Relaxed structures from a DFT study of interstitial O near the interface of amorphous ZrO2 on amorphous SiO2

They can include metastable forms and reference structures, such as a clean host or a free molecule. Learned potentials proposed many of the starting structures, and made any amorphous part.

A periodic cell (O151Si35Zr40, charge -1, net moment 1 μB), relaxed in HSE06:
226
Lattice="11 0 0 0 11 0 0 0 24.5741" pbc="T T T"
O 7.081 3.66 0.099
Zr 8.081 7.372 0.121
Si 8.063 2.344 0.193
Zr 3.292 10.74 0.283
O 0.763 8.666 0.47
O 1.252 3.271 0.582
O 7.105 1.183 0.856
Zr 4.358 7.582 0.954
O 9.383 2.788 1.053
Zr 10.649 4.672 1.157
O 1.579 0.258 1.332
O 8.808 5.775 1.296
O 6.271 8.022 1.258
Zr 10.803 10.274 1.298
O 9.051 8.706 1.448
Zr 7.337 10.109 1.53
O 3.963 0.85 1.915
O 3.447 9.257 1.931
O 9.128 0.165 2.047
Zr 2.244 2.127 2.147
O 0.609 5.94 2.384
O 4.157 3.311 2.49
O 3.42 6.677 2.508
Zr 5.675 1.924 2.691
O 7.42 2.908 2.82
O 5.892 10.819 2.947
Zr 7.821 4.907 2.954
O 0.251 9.074 2.995
O 0.285 1.653 3.069
Zr 9.338 1.944 3.179
O 9.844 4.16 3.167
Zr 1.703 7.631 3.327
O 7.658 9.252 3.389
O 1.733 3.643 3.477
O 5.872 5.428 3.459
Zr 9.392 8.291 3.543
Zr 3.733 10.46 3.574
Zr 3.871 4.974 3.68
O 2.618 1.073 4.026
O 8.266 6.646 4.001
Zr 0.308 5.044 4.423
O 8.306 0.635 4.473
O 2.79 8.797 4.534
O 5.446 1.751 4.65
O 10.947 7.131 4.62
O 2.195 6.018 4.683
Zr 6.761 10.167 4.935
O 7.711 4.361 4.953
Zr 1.164 2.108 5.085
O 4.768 10.219 5.237
O 9.999 2.48 5.274
O 3.868 3.899 5.406
Zr 6.625 6.24 5.414
O 6.205 8.225 5.404
O 9.353 9.007 5.487
O 0.326 0.275 5.676
O 4.58 6.284 5.664
O 1.238 3.983 5.912
Zr 9.292 0.523 6.223
O 10.054 5.343 6.153
Zr 4.247 8.375 6.241
Zr 4.486 2.193 6.352
Zr 10.003 7.369 6.515
Zr 8.747 3.802 6.574
O 2.466 1.688 6.706
Zr 2.787 5.239 6.706
O 7.444 10.67 6.809
O 7.987 7.058 7.02
O 7.172 5.163 7.129
O 2.99 9.804 7.164
Zr 1.091 10.223 7.175
O 8.357 1.944 7.259
O 0.605 8.231 7.341
O 4.941 0.559 7.546
O 3.16 7.075 7.588
O 5.915 2.835 7.676
O 10.136 10.595 7.908
O 5.13 8.743 7.992
O 3.414 3.767 8.057
O 1.207 5.595 8.086
O 0.172 2.914 8.274
Zr 6.791 0.945 8.351
Zr 1.967 2.299 8.697
O 8.895 4.184 8.655
O 1.616 0.248 8.84
O 5.425 5.744 8.789
Zr 7.632 5.952 9.001
Zr 3.874 10.528 8.957
Zr 1.707 7.387 9.096
O 9.662 6.564 9.186
Zr 10.822 4.628 9.307
Zr 5.137 3.826 9.384
Zr 4.812 7.508 9.526
O 8.483 0.989 9.732
O 3.675 1.592 9.681
O 3.113 8.79 9.663
O 5.999 10.479 9.695
O 6.89 7.622 9.918
O 0.38 8.857 9.906
Zr 10.224 10.677 9.901
O 6.129 2.167 10.22
O 6.974 4.513 10.294
O 3.229 6.337 10.286
O 1.468 3.59 10.487
Zr 8.125 2.849 10.613
O 0.765 6.139 10.614
O 9.016 9.286 10.797
O 9.911 3.766 11.039
Zr 10.229 7.542 11.004
O 0.025 0.996 11.063
Zr 6.995 9.404 11.057
O 4.059 3.858 11.173
O 5.034 8.477 11.471
O 3.851 10.777 11.545
Zr 4.262 1.807 11.659
Zr 2.496 5.166 11.674
Zr 0.286 2.668 12.035
O 8.766 6.58 12.022
O 7.257 10.854 12.338
Si 4.126 9.45 12.408
O 8.119 2.312 12.507
O 2.423 2.029 12.586
O 0.284 7.67 12.679
O 5.605 1.757 13.082
O 7.144 8.209 13.136
Si 7.129 1.216 13.177
O 0.918 4.393 13.223
O 2.849 8.778 13.15
O 3.388 5.932 13.31
Si 8.251 7.034 13.453
O 5.118 9.802 13.677
O 0.294 1.898 13.902
Si 1.835 1.497 14.029
Si 10.967 7.58 14.238
O 1.996 10.932 14.186
O 7.593 5.85 14.328
Si 6.106 8.709 14.322
O 9.361 7.767 14.385
Si 2.205 9.395 14.514
O 9.578 4.215 14.577
Si 4.27 6.085 14.636
O 5.295 7.362 14.647
O 7.547 0.925 14.718
Si 0.173 4.616 14.676
O 5.02 4.656 14.865
O 0.359 6.194 14.95
O 0.811 8.743 14.964
O 2.735 2.212 15.141
Si 8.306 4.837 15.372
O 7.045 9.406 15.447
O 3.21 9.275 15.772
Si 7.686 10.856 15.894
O 7.177 3.832 15.982
O 0.66 3.901 16.046
O 3.485 6.329 16.055
Si 5.565 3.92 16.201
O 9.22 10.871 16.447
O 4.918 2.456 16.477
Si 3.372 2.014 16.604
O 8.921 5.662 16.616
O 0.299 1.435 17.035
O 3.115 0.521 17.124
O 6.839 0.299 17.193
Si 3.34 9.942 17.226
Si 0.879 2.946 17.322
O 5.042 4.784 17.488
Si 4.268 6.217 17.471
Si 10.012 0.64 17.637
O 2.476 2.924 17.601
O 5.482 7.27 17.66
O 4.812 9.782 17.79
Si 8.939 5.755 18.213
O 2.405 9.148 18.271
Si 6.175 10.383 18.322
O 9.142 1.78 18.421
O 3.218 6.575 18.645
O 0.158 3.434 18.691
O 10.286 6.49 18.693
O 7.043 9.079 18.728
O 7.745 6.614 18.776
O 10.401 10.576 18.795
O 8.717 4.304 18.868
Si 6.498 7.563 18.876
Si 9.671 3.079 19.24
Si 2.633 7.938 19.326
O 5.97 0.27 19.639
O 1.23 7.597 19.959
Si 10.695 7.212 20.073
O 5.861 7.232 20.32
Si 9.9 10.192 20.291
O 9.883 8.582 20.39
O 3.603 8.435 20.538
O 8.42 10.754 20.602
Si 7 0.474 20.854
O 9.628 2.869 20.852
O 7.178 2.058 21.024
O 10.484 6.158 21.288
Si 4.698 7.577 21.377
O 10.909 10.884 21.36
Si 8.335 2.836 21.834
O 3.953 6.252 21.93
O 7.786 4.303 22.211
O 6.305 10.884 22.171
O 5.402 8.446 22.562
O 1.069 7.52 22.744
Si 0.438 0.318 22.819
O 1.005 1.853 22.814
Si 10.712 6.58 22.84
O 5.215 4.204 22.926
O 2.624 4.076 22.994
Si 3.888 5.121 23.108
O 1.733 10.269 23.138
O 8.573 2.049 23.237
O 9.461 7.449 23.327
Si 6.128 9.727 23.251
Si 6.706 4.606 23.391
Si 1.991 2.777 23.743
Si 1.613 8.666 23.705
O 6.79 6.136 23.809
O 10.892 5.363 23.884
O 10.438 0.003 24.015
O 7.513 9.369 24.01
O 3.182 8.602 24.095
O 3.106 1.754 24.32
O 3.929 5.91 24.508
O 5.24 10.283 24.491

A periodic cell (O151Si35Zr40, charge -1, net moment 1 μB), relaxed in HSE06:
226
Lattice="11 0 0 0 11 0 0 0 24.5741" pbc="T T T"
O 7.107 3.664 0.133
Zr 8.079 7.368 0.085
Si 8.076 2.325 0.198
Zr 3.292 10.694 0.306
O 0.766 8.64 0.461
O 1.259 3.256 0.578
O 7.107 1.157 0.815
Zr 4.362 7.549 0.961
O 9.393 2.767 1.06
Zr 10.66 4.654 1.139
O 8.809 5.759 1.246
O 6.271 8.003 1.248
O 1.567 0.226 1.327
Zr 10.792 10.245 1.284
O 9.056 8.69 1.41
Zr 7.334 10.099 1.517
O 3.977 0.79 1.926
O 9.124 0.148 2.047
O 3.469 9.238 1.958
Zr 2.258 2.082 2.126
O 4.12 3.252 2.426
O 0.589 5.922 2.365
O 3.389 6.654 2.496
Zr 5.669 1.892 2.687
O 7.433 2.829 2.811
Zr 7.79 4.842 2.843
O 0.231 9.06 2.978
O 5.958 10.824 2.954
O 0.302 1.68 3.065
O 9.812 4.155 3.147
Zr 9.348 1.921 3.192
O 5.807 5.32 3.337
Zr 1.712 7.653 3.339
O 7.649 9.166 3.351
O 1.78 3.654 3.459
Zr 9.383 8.193 3.474
Zr 3.754 4.902 3.608
Zr 3.803 10.442 3.608
O 8.197 6.561 3.9
O 2.623 1.034 4.023
Zr 0.257 5.057 4.412
O 8.373 0.584 4.507
O 2.807 8.811 4.545
O 5.351 1.742 4.631
O 10.951 7.137 4.562
O 2.147 6.01 4.663
O 7.595 4.29 4.897
Zr 6.939 10.03 5.003
Zr 1.175 2.13 5.055
Zr 6.514 6.126 5.246
O 4.935 10.076 5.203
O 9.995 2.542 5.266
O 3.859 3.928 5.393
O 9.244 8.922 5.414
O 0.326 0.319 5.636
O 4.509 6.326 5.557
O 6.398 8.097 5.618
O 1.21 4.003 5.898
O 9.998 5.429 6.121
Zr 9.327 0.651 6.277
Zr 4.324 8.351 6.286
Zr 4.482 2.227 6.358
Zr 8.652 3.927 6.542
Zr 10.098 7.478 6.527
O 2.455 1.673 6.697
Zr 2.756 5.267 6.675
O 7.537 10.701 6.862
O 7.339 5.542 6.993
O 3.081 9.823 7.134
Zr 1.201 10.336 7.133
O 8.325 2.05 7.251
O 0.707 8.334 7.285
O 4.973 0.585 7.524
O 3.181 7.069 7.593
O 5.912 2.908 7.65
O 8.592 7.713 7.879
O 10.246 10.686 7.892
O 3.388 3.794 8.036
O 1.143 5.669 8.049
O 5.163 8.736 8.048
O 0.192 2.923 8.286
Zr 6.805 0.992 8.352
O 8.866 4.232 8.631
Zr 1.991 2.315 8.712
O 5.455 5.751 8.728
O 1.739 0.258 8.84
Zr 7.628 6.005 8.958
Zr 3.924 10.531 8.959
Zr 1.713 7.415 9.102
Zr 10.822 4.631 9.308
Zr 5.143 3.855 9.381
O 9.673 6.5 9.352
Zr 4.81 7.486 9.567
O 8.505 1.014 9.711
O 3.728 1.641 9.673
O 3.123 8.801 9.657
O 6.024 10.505 9.697
O 0.369 8.853 9.897
Zr 10.198 10.674 9.885
O 6.84 7.567 10.04
O 6.156 2.189 10.181
O 6.963 4.542 10.296
O 3.233 6.323 10.262
O 1.478 3.593 10.484
Zr 8.115 2.893 10.604
O 0.794 6.157 10.638
O 9.012 9.287 10.821
O 0.058 0.977 11.023
O 9.923 3.762 11.022
Zr 10.25 7.565 11.072
Zr 6.991 9.402 11.064
O 4.064 3.876 11.182
O 5.016 8.505 11.491
O 3.845 10.804 11.543
Zr 4.255 1.832 11.66
Zr 2.485 5.17 11.677
Zr 0.285 2.648 12.013
O 8.823 6.602 12.133
O 7.256 10.863 12.336
Si 4.12 9.487 12.422
O 8.127 2.319 12.49
O 2.415 2.022 12.588
O 0.313 7.746 12.728
O 5.614 1.784 13.065
Si 7.134 1.229 13.167
O 0.916 4.39 13.192
O 7.152 8.237 13.177
O 2.852 8.812 13.174
O 3.38 5.963 13.291
Si 8.274 7.089 13.536
O 5.119 9.843 13.684
O 0.277 1.907 13.886
Si 1.818 1.504 14.033
O 1.945 10.939 14.213
Si 10.981 7.611 14.283
Si 6.09 8.741 14.34
O 7.612 5.922 14.433
O 9.553 4.203 14.499
O 9.383 7.846 14.455
Si 2.218 9.413 14.546
Si 0.147 4.61 14.633
Si 4.253 6.113 14.622
O 7.537 0.944 14.713
O 5.27 7.395 14.653
O 5.011 4.686 14.848
O 0.332 6.182 14.924
O 0.862 8.719 15.047
O 2.721 2.225 15.137
Si 8.324 4.811 15.371
O 7.019 9.437 15.477
O 3.255 9.333 15.78
Si 7.677 10.887 15.901
O 7.16 3.838 15.971
O 0.629 3.893 16.002
O 3.435 6.339 16.024
Si 5.548 3.954 16.19
O 9.214 10.906 16.446
O 4.886 2.5 16.489
Si 3.341 2.05 16.611
O 9.052 5.501 16.632
O 3.062 0.564 17.147
O 0.281 1.464 17.055
O 6.854 0.341 17.211
Si 3.335 9.99 17.243
Si 0.845 2.986 17.309
O 5.041 4.849 17.463
Si 4.194 6.24 17.452
Si 9.989 0.674 17.649
O 2.443 2.979 17.59
O 5.324 7.373 17.684
O 4.799 9.886 17.823
Si 8.913 5.748 18.203
O 2.411 9.149 18.26
Si 6.18 10.435 18.342
O 9.123 1.825 18.427
O 7.638 6.618 18.508
O 3.11 6.532 18.616
O 0.113 3.506 18.661
O 10.208 6.551 18.708
O 7.009 9.1 18.739
Si 6.443 7.586 18.825
O 10.365 10.601 18.803
O 8.675 4.358 18.979
Si 9.651 3.12 19.256
Si 2.606 7.924 19.306
O 5.987 0.323 19.656
O 1.192 7.654 19.951
Si 10.664 7.245 20.081
O 5.902 7.19 20.297
Si 9.889 10.214 20.305
O 9.844 8.605 20.418
O 3.619 8.374 20.499
O 8.421 10.79 20.637
Si 7.002 0.511 20.883
O 9.652 2.869 20.865
O 7.185 2.093 21.053
O 10.486 6.162 21.274
Si 4.725 7.539 21.347
O 10.931 10.884 21.352
Si 8.363 2.85 21.851
O 3.996 6.214 21.922
O 7.824 4.316 22.247
O 6.291 10.907 22.184
O 5.405 8.447 22.516
O 1.091 7.49 22.737
Si 0.459 0.297 22.816
O 1.036 1.828 22.815
Si 10.729 6.558 22.83
O 5.241 4.164 22.941
O 2.654 4.042 22.992
Si 3.916 5.088 23.107
O 1.747 10.239 23.135
O 8.598 2.051 23.244
Si 6.12 9.719 23.233
O 9.48 7.43 23.316
Si 6.722 4.594 23.41
Si 1.623 8.637 23.702
Si 2.01 2.754 23.752
O 6.769 6.131 23.806
O 10.906 5.332 23.86
O 7.508 9.353 23.983
O 10.445 10.982 24
O 3.189 8.569 24.11
O 3.108 1.731 24.365
O 3.941 5.881 24.505
O 5.236 10.253 24.485

A periodic cell (O151Si35Zr40, charge -2), relaxed in HSE06:
226
Lattice="11 0 0 0 11 0 0 0 24.5741" pbc="T T T"
O 7.033 3.698 0.053
Si 7.997 2.391 0.201
Zr 8.062 7.363 0.179
Zr 3.347 10.809 0.237
O 1.245 3.275 0.563
O 0.784 8.791 0.561
O 7.042 1.278 0.93
Zr 4.339 7.616 0.922
O 9.306 2.825 1.08
Zr 10.6 4.641 1.202
O 6.255 8.01 1.217
O 1.674 0.312 1.256
O 9.036 8.742 1.426
Zr 10.835 10.465 1.415
O 8.718 5.86 1.543
Zr 7.281 10.12 1.507
O 4.006 0.932 1.893
O 3.491 9.316 1.898
O 9.014 0.164 2.02
Zr 2.243 2.134 2.13
O 0.646 5.874 2.319
O 3.458 6.715 2.491
O 4.157 3.405 2.582
Zr 5.671 1.997 2.788
O 0.162 1.417 2.863
O 7.396 3.054 3.012
O 0.226 9.153 3.009
O 5.883 10.842 2.962
Zr 9.271 1.922 3.161
O 9.822 4.139 3.251
Zr 7.89 5.032 3.306
Zr 1.678 7.659 3.284
O 7.543 9.123 3.323
O 1.525 3.47 3.474
Zr 9.368 8.31 3.455
Zr 3.767 10.48 3.54
O 5.973 5.529 3.727
Zr 4.002 5.1 3.77
O 2.552 1.024 3.946
O 8.234 0.616 4.409
Zr 0.372 5.014 4.402
O 8.425 6.684 4.388
O 10.971 7.144 4.467
O 2.796 8.786 4.475
O 2.202 6.003 4.621
O 5.376 1.752 4.699
Zr 6.759 10.079 4.914
Zr 1.202 2.035 5.105
O 10.04 2.373 5.243
O 4.773 10.162 5.22
O 3.881 3.919 5.413
O 9.307 9.113 5.359
O 7.631 4.455 5.523
O 6.213 8.149 5.571
O 0.343 0.203 5.665
O 4.451 6.324 5.67
O 1.274 3.941 5.891
Zr 6.512 6.205 5.909
O 10.157 5.314 6.067
Zr 9.258 0.421 6.153
Zr 4.179 8.402 6.24
Zr 9.853 7.317 6.283
Zr 4.568 2.264 6.502
O 2.486 1.705 6.687
Zr 9.032 3.62 6.701
Zr 2.759 5.206 6.703
O 7.423 10.589 6.736
O 8.316 1.845 7.191
O 8.105 6.829 7.157
O 0.45 8.152 7.226
O 2.888 9.733 7.167
Zr 0.967 10.166 7.219
O 4.986 0.591 7.627
O 3.155 7.058 7.607
O 5.856 3.092 7.737
O 10.103 10.682 7.905
O 5.079 8.841 8.012
O 0.059 3.006 8.144
O 3.355 3.771 8.056
O 1.175 5.578 8.06
O 5.842 5.905 8.087
Zr 6.905 0.599 8.523
O 8.814 4.299 8.585
Zr 1.89 2.267 8.654
O 1.632 0.244 8.784
Zr 1.573 7.432 8.922
Zr 3.782 10.52 8.971
Zr 7.764 6.118 9.071
O 7.956 10.026 9.316
Zr 5.078 4.002 9.411
Zr 10.831 4.635 9.359
O 9.774 6.511 9.431
Zr 4.806 7.467 9.432
O 3.549 1.565 9.63
O 8.452 1.404 9.744
O 3.062 8.611 9.682
O 0.267 8.885 9.776
Zr 9.872 10.591 9.932
O 6.831 7.588 9.99
O 5.659 10.65 9.953
O 3.784 5.829 10.09
O 5.987 2.334 10.302
O 6.825 4.739 10.261
O 1.413 3.554 10.41
O 1.073 6.225 10.575
Zr 7.957 3.027 10.71
O 10.856 0.954 10.982
O 9.882 3.772 11.026
Zr 7.024 9.422 11.019
Zr 10.377 7.582 11.158
O 3.986 3.686 11.271
O 9.175 9.192 11.293
O 4.991 8.429 11.397
Zr 4.281 1.666 11.564
Zr 2.595 5.079 11.617
O 3.609 10.681 11.554
Zr 0.253 2.564 11.972
O 8.903 6.493 12.081
O 7.346 10.92 12.264
Si 4.088 9.381 12.353
O 2.359 1.914 12.51
O 7.961 2.443 12.591
O 0.47 7.54 12.789
O 5.519 1.614 13.1
O 7.206 8.171 13.103
Si 7.082 1.213 13.175
O 0.915 4.319 13.194
O 3.412 5.91 13.24
O 2.901 8.682 13.218
Si 8.329 7.024 13.461
O 5.171 9.77 13.549
O 0.255 1.817 13.849
Si 1.802 1.405 13.96
Si 6.127 8.679 14.24
O 1.922 10.84 14.199
Si 0.048 7.488 14.324
O 7.631 5.88 14.368
O 9.445 7.755 14.397
O 9.556 4.167 14.558
Si 0.166 4.519 14.637
Si 4.279 6.078 14.572
O 5.303 7.345 14.579
Si 2.246 9.329 14.55
O 7.534 0.892 14.707
O 5.026 4.652 14.818
O 0.363 6.078 15.018
O 2.704 2.123 15.083
O 0.905 8.619 15.086
Si 8.318 4.815 15.374
O 7.023 9.368 15.409
O 3.299 9.285 15.781
Si 7.637 10.819 15.876
O 0.616 3.771 16.006
O 7.163 3.832 15.978
O 3.485 6.335 15.988
Si 5.547 3.917 16.161
O 4.891 2.458 16.419
Si 3.354 1.986 16.542
O 9.15 10.824 16.493
O 8.956 5.593 16.642
O 6.732 0.254 17.144
O 3.152 0.509 17.13
O 0.273 1.348 17.061
Si 3.332 9.931 17.248
Si 0.852 2.867 17.302
O 5.004 4.779 17.444
Si 4.257 6.226 17.409
O 2.453 2.881 17.552
O 5.492 7.255 17.601
Si 9.971 0.586 17.664
O 4.748 9.726 17.936
Si 8.933 5.715 18.234
O 2.323 9.145 18.237
Si 6.147 10.355 18.327
O 9.112 1.739 18.445
O 3.209 6.604 18.582
O 0.142 3.378 18.675
O 7.053 9.062 18.688
O 10.264 6.457 18.751
O 7.721 6.579 18.757
Si 6.489 7.55 18.833
O 10.367 10.537 18.833
O 8.708 4.272 18.907
Si 9.662 3.038 19.252
Si 2.606 7.943 19.292
O 5.989 0.263 19.634
O 1.236 7.554 19.974
Si 10.698 7.185 20.119
O 5.832 7.248 20.276
Si 9.885 10.168 20.338
O 9.896 8.559 20.445
O 3.583 8.464 20.489
O 8.395 10.705 20.641
Si 6.995 0.465 20.863
O 9.633 2.836 20.869
O 7.184 2.046 21.018
Si 4.672 7.607 21.334
O 10.501 6.154 21.353
O 10.864 10.894 21.406
Si 8.329 2.829 21.84
O 3.913 6.29 21.882
O 7.776 4.303 22.175
O 6.275 10.902 22.179
O 5.379 8.467 22.525
O 0.997 1.887 22.794
Si 0.422 0.354 22.852
O 5.195 4.257 22.859
Si 10.675 6.607 22.904
O 1.035 7.54 22.856
O 2.592 4.126 22.967
Si 3.864 5.163 23.065
O 1.714 10.305 23.136
Si 6.14 9.715 23.238
O 8.534 2.056 23.258
Si 6.688 4.636 23.343
O 9.425 7.482 23.356
Si 1.99 2.808 23.717
O 6.813 6.161 23.757
Si 1.584 8.73 23.77
O 10.774 5.376 23.951
O 7.521 9.355 23.986
O 10.454 0.088 24.083
O 3.175 8.66 24.079
O 3.149 1.803 24.232
O 3.918 5.951 24.462
O 5.298 10.278 24.512

A periodic cell (O151Si35Zr40, charge -2), relaxed in HSE06:
226
Lattice="11 0 0 0 11 0 0 0 24.5741" pbc="T T T"
O 7.105 3.697 0.076
Zr 8.117 7.396 0.13
Si 8.06 2.364 0.189
Zr 3.353 10.806 0.229
O 0.778 8.781 0.515
O 1.345 3.256 0.572
O 7.092 1.209 0.83
Zr 4.367 7.621 0.949
O 9.39 2.793 1.04
Zr 10.678 4.647 1.166
O 6.288 8.024 1.226
O 1.665 0.328 1.252
O 8.852 5.814 1.32
O 9.055 8.742 1.436
Zr 10.848 10.428 1.397
Zr 7.311 10.126 1.502
O 3.981 0.924 1.894
O 3.499 9.303 1.907
O 9.06 0.171 2.049
Zr 2.229 2.131 2.193
O 0.657 5.897 2.363
O 3.441 6.707 2.505
O 4.126 3.373 2.587
Zr 5.654 1.967 2.739
O 7.4 2.956 2.785
O 0.209 1.445 2.95
O 5.882 10.848 2.949
Zr 7.854 4.952 2.977
O 0.266 9.12 3
Zr 9.301 1.942 3.174
O 9.848 4.148 3.155
Zr 1.677 7.621 3.323
O 7.599 9.209 3.344
O 1.522 3.511 3.51
O 5.939 5.514 3.469
Zr 9.389 8.329 3.498
Zr 3.746 10.462 3.553
Zr 3.995 5.09 3.755
O 2.581 1.045 4.017
O 8.34 6.666 4.098
Zr 0.294 5.029 4.442
O 8.248 0.646 4.457
O 2.803 8.774 4.497
O 10.948 7.14 4.553
O 5.411 1.762 4.68
O 2.2 5.99 4.677
O 7.758 4.353 4.922
Zr 6.757 10.114 4.92
Zr 1.142 2.076 5.111
O 10.006 2.434 5.231
O 4.768 10.174 5.212
O 3.83 3.868 5.4
O 6.215 8.192 5.45
O 9.357 9.124 5.391
Zr 6.741 6.208 5.549
O 4.617 6.234 5.646
O 0.32 0.237 5.679
O 1.214 3.968 5.939
O 10.036 5.349 6.143
Zr 9.277 0.469 6.182
Zr 4.245 8.331 6.217
Zr 4.456 2.189 6.396
Zr 9.909 7.401 6.445
Zr 8.725 3.774 6.588
O 2.444 1.665 6.712
Zr 2.769 5.194 6.712
O 7.429 10.627 6.8
O 7.096 4.956 7.12
O 8.073 7.162 7.08
O 2.957 9.758 7.138
O 8.344 1.899 7.227
Zr 1.052 10.154 7.168
O 0.544 8.175 7.34
O 4.922 0.485 7.509
O 3.102 7.055 7.525
O 5.884 2.722 7.748
O 10.097 10.553 7.894
O 3.424 3.712 8.046
O 5.095 8.7 7.988
O 1.23 5.526 8.14
Zr 6.782 0.873 8.325
O 0.155 2.868 8.294
O 8.911 4.167 8.636
Zr 1.947 2.255 8.705
O 5.406 5.749 8.749
O 1.57 0.198 8.822
Zr 7.648 5.946 8.847
Zr 3.85 10.479 8.917
Zr 1.694 7.352 9.083
Zr 10.813 4.601 9.333
O 9.655 6.485 9.285
Zr 5.162 3.827 9.378
Zr 4.825 7.483 9.544
O 8.459 0.965 9.723
O 3.644 1.507 9.668
O 3.104 8.746 9.663
O 5.985 10.431 9.685
O 6.892 7.581 9.923
O 0.365 8.821 9.895
Zr 10.219 10.641 9.882
O 6.98 4.492 10.224
O 6.088 2.145 10.299
O 3.238 6.297 10.265
O 1.463 3.554 10.49
Zr 8.097 2.829 10.602
O 0.779 6.12 10.653
O 9.014 9.261 10.801
O 9.899 3.714 11.047
Zr 10.218 7.513 11.024
Zr 6.994 9.365 11.043
O 0.024 0.954 11.055
O 4.053 3.824 11.145
O 5.044 8.448 11.501
Zr 4.295 1.771 11.627
O 3.855 10.751 11.573
Zr 2.496 5.13 11.652
Zr 0.286 2.622 12.025
O 8.815 6.564 12.136
O 7.229 10.827 12.327
Si 4.141 9.432 12.43
O 8.091 2.29 12.503
O 2.433 2.007 12.571
O 0.281 7.745 12.695
O 5.584 1.725 13.113
Si 7.11 1.187 13.17
O 0.917 4.366 13.2
O 7.162 8.207 13.183
O 2.87 8.753 13.181
O 3.397 5.907 13.288
Si 8.284 7.061 13.539
O 5.123 9.794 13.705
O 0.308 1.866 13.899
Si 1.857 1.486 14.015
O 2.022 10.923 14.209
Si 10.984 7.605 14.251
Si 6.103 8.698 14.349
O 7.623 5.902 14.45
O 9.566 4.189 14.53
O 9.387 7.822 14.459
Si 2.237 9.387 14.536
Si 0.161 4.605 14.635
Si 4.262 6.072 14.618
O 7.556 0.891 14.708
O 5.285 7.35 14.656
O 5.031 4.654 14.864
O 0.348 6.182 14.906
O 0.859 8.722 15.016
O 2.742 2.227 15.128
Si 8.34 4.806 15.398
O 7.026 9.392 15.495
O 3.254 9.286 15.79
Si 7.673 10.85 15.908
O 7.18 3.834 16.011
O 0.648 3.897 16.011
O 3.446 6.309 16.023
Si 5.564 3.939 16.213
O 4.899 2.486 16.512
O 9.2 10.875 16.486
Si 3.35 2.037 16.601
O 9.069 5.516 16.65
O 3.071 0.545 17.118
O 0.272 1.455 17.05
O 6.818 0.326 17.192
Si 3.325 9.972 17.238
Si 0.85 2.971 17.305
Si 4.211 6.236 17.448
O 5.045 4.836 17.482
O 2.447 2.95 17.592
Si 9.986 0.669 17.663
O 5.361 7.354 17.661
O 4.775 9.858 17.853
Si 8.939 5.758 18.223
O 2.376 9.156 18.254
Si 6.161 10.43 18.341
O 9.115 1.829 18.422
O 7.672 6.636 18.54
O 3.134 6.558 18.611
O 0.12 3.491 18.659
O 10.235 6.549 18.745
O 7.011 9.107 18.726
Si 6.457 7.59 18.82
O 10.383 10.626 18.838
O 8.689 4.362 18.983
Si 9.656 3.115 19.256
Si 2.616 7.944 19.306
O 5.973 0.325 19.652
O 1.223 7.649 19.983
Si 10.69 7.254 20.117
O 5.903 7.21 20.289
Si 9.886 10.231 20.334
O 9.874 8.62 20.436
O 3.644 8.43 20.471
O 8.397 10.775 20.621
Si 6.993 0.521 20.875
O 9.657 2.863 20.861
O 7.19 2.102 21.024
O 10.523 6.184 21.318
Si 4.73 7.585 21.336
O 10.874 10.927 21.408
Si 8.358 2.86 21.839
O 3.974 6.275 21.896
O 7.826 4.336 22.199
O 6.289 10.936 22.188
O 5.421 8.483 22.503
O 1.008 1.897 22.81
O 1.097 7.543 22.809
Si 0.438 0.364 22.858
O 5.248 4.246 22.9
Si 10.752 6.593 22.877
O 2.653 4.111 22.97
Si 3.915 5.155 23.088
O 1.731 10.306 23.126
O 8.58 2.063 23.232
Si 6.158 9.736 23.234
O 9.501 7.464 23.341
Si 6.738 4.644 23.373
Si 2.056 2.784 23.708
Si 1.614 8.727 23.747
O 6.829 6.173 23.78
O 10.916 5.355 23.895
O 7.55 9.372 23.964
O 10.463 0.08 24.08
O 3.215 1.738 24.128
O 3.198 8.656 24.085
O 3.952 5.954 24.479
O 5.304 10.262 24.512
